Computed values

* zircon-type HfSiO$_{4}$, substitutional phosphorus on the silicon site adjacent to substitutional boron on the silicon site, charge +1, spin 1/2, about Cs symmetry, nucleus: P with 4 O at 1.54 Å, part of the defect, 5.03 Å from the atom with the most spin: HSE06 Voronoi atomic spin population ρ 0.000 electrons